DFT results

At the r2SCAN level, ordered Hf$_{0.5}$Ti$_{0.5}$O$_2$ (P2$_1$/m) shows a calculated VBM–CBM gap of 3.73 eV. Measurements on Hf0.5Ti0.5O2 (orthorhombic, Pbcn) find an optical gap of 3.42 eV (nanostructure, nanocrystalline sputtered film, allowed indirect transition, optical transmission).